DFT results

crystal & symmetry & functional & bulk modulus [GPa] \\
\hline
EuSn & Cmcm, No. 63 & r²SCAN & 40 \\
LaMnFeO$_5$ & Pbam, No. 55 & r²SCAN+U & 175 \\
Zr4Fe3Ru & P4/mmm & r²SCAN & 144 \\
SrNiSnGe2 & I4mm & r²SCAN & 76 \\
K$_3$GeTe$_3$ & C2/c, No. 15 & r²SCAN+rVV10 & 13 \\
PdIr$_5$S$_8$ & F$\bar{4}$3m, No. 216 & r²SCAN & 151 \\
BaSb$_2$F$_{12}$ (barium hexafluoroantimonate) & P$\bar{1}$, No. 2 & r²SCAN+rVV10 & 28 \\
CaAg$_2$GaS$_4$ & I$\bar{4}$2m, No. 121 & r²SCAN & 60 \\
ScNiCuGa & F-43m & r²SCAN & 131 \\
CaNbGe3 & P63/mmc & r²SCAN & 95 \\
Y$_6$P$_5$ & C2/m, No. 12 & r²SCAN & 78 \\
CuSc2B4O10 & P21/c & r²SCAN & 202 \\
triclinic CuB₂S₄O₁₆ & P-1 & r²SCAN & 31 \\
ZrCuSi & Pnma, No. 62 & r²SCAN & 156 \\
La4Pd12Sn & Im-3m & r²SCAN & 119 \\
FeRhAl$_2$ & P4/mmm, No. 123 & r²SCAN & 164 \\
Mg$_5$Ag$_6$In & Immm, No. 71 & r²SCAN & 74 \\
NiRh4Ge2 & R-3m & r²SCAN & 208 \\
Ta$_3$VB$_8$ & P6/mmm, No. 191 & r²SCAN & 290 \\
VMnP$_2$ & Pmc2$_1$, No. 26 & r²SCAN & 74 \\
PrNiP & P63/mmc & r²SCAN & 119 \\
Sc$_3$Al & P6$_3$/mmc, No. 194 & r²SCAN & 68 \\
LaSbO$_3$ & R3m, No. 160 & r²SCAN & 50 \\
LaMgAuZn$_2$ & Imm2, No. 44 & r²SCAN & 70 \\